Calculated properties

Compound; Space group; Method; Calculated minimum direct band gap [eV]; Bandgap calculated with spin–orbit coupling (SOC) [eV]
Y3ONS2; C2/m; HSE06; 3.35; 3.23